DFT results

Calculations on SnSiO4 in Cmmm with DD-r2SCANH yield a theoretical band gap of 5.4 eV. Calculations on GeSi5N8 in F-43m (+1.6% uniaxial strain along [111], other dimensions held) with GAM yield an energy relative to the unstrained cell of 4.157 meV/atom and a uniaxial stress, positive in tension of 10.37 GPa. Calculations on Mn4HgSeTe4 in I-4 (on the lattice of Cd4HgSeTe4) with r2SCAN meta-GGA yield a magnetic moment of 2.0 μB per atom. With DFT-LDA, we obtain for In3AlTe6 in R3 a lowest optical phonon at the zone centre (negative if imaginary) of 36.00 cm⁻¹.